DFT results

With HSE06, we obtain for the W_i defect in baddeleyite-type hafnium dioxide (charge -1, spin 1/2, about C1 symmetry, nucleus: Hf with 7 O at 2.07 to 2.24 Å, 2.88 Å from the atom with the most spin) (remark: hardly checked against measurements for such a metal; the isotropic part lacks core polarization) an A_iso(¹⁷⁷Hf) of -7.38 MHz and a ¹⁷⁷Hf anisotropic hyperfine parameter b (A∥ = a + 2b) of -0.63 MHz.